Calculated properties

HSE gives a H interstitial (H_i) in germanium (at the measured lattice, charge 0, spin 1/2, about D3d symmetry, nucleus: Ge with 4 Ge at 2.45 Å, 6.95 Å from the atom with the most spin, mean of 6 alike) (remark: this charge is never the stable one; probably depends on the cell's size; the isotropic part lacks core polarization) a principal HFCC A(⁷³Ge), smallest in magnitude of -3.26 MHz, a germanium-73 hyperfine tensor eigenvalue with the middle absolute value of -3.30 MHz and a largest-magnitude principal value of the ⁷³Ge hyperfine tensor of -3.39 MHz.
HSE predicts that an Ir substitutional on Si (Ir_Si) in zincblende SiGe in No. 216 (an ordered alloy, charge 0, spin 1/2, about C3v symmetry, nucleus: Ge with 1 Ir at 2.39 Å and 3 Si at 2.39 Å, 2.39 Å from the atom with the most spin) (remark: rough, as it's sensitive to the k-mesh; the isotropic part lacks core polarization) has a principal HFCC A(⁷³Ge), smallest in magnitude of -25.2 MHz, a germanium-73 hyperfine tensor eigenvalue with the middle absolute value of -25.2 MHz and a largest-magnitude principal value of the ⁷³Ge hyperfine tensor of -49.6 MHz.
HSE gives a pair made of a missing O atom and a Ga substitutional on Ge (v_O–Ga_Ge) in rutile germanium dioxide (charge 0, spin 1/2, about Cs symmetry, nucleus: Ge with 5 O at 1.86 to 1.93 Å, with the most spin) (remark: this charge is never the stable one; the isotropic part lacks core polarization) a principal HFCC A(⁷³Ge), smallest in magnitude of -423 MHz, a germanium-73 hyperfine tensor eigenvalue with the middle absolute value of -423 MHz and a largest-magnitude principal value of the ⁷³Ge hyperfine tensor of -459 MHz.
HSE gives a pair made of a Ge substitutional on Al and a Ca substitutional on Al (Ge_Al–Ca_Al) in aluminum nitride (charge -1, spin 1/2, about C1 symmetry, nucleus: Ge with 4 N at 1.88 to 2.01 Å, part of the defect and with the most spin) (remark: this charge is never the stable one; the isotropic part lacks core polarization) a principal HFCC A(⁷³Ge), smallest in magnitude of -469 MHz, a germanium-73 hyperfine tensor eigenvalue with the middle absolute value of -469 MHz and a largest-magnitude principal value of the ⁷³Ge hyperfine tensor of -500 MHz.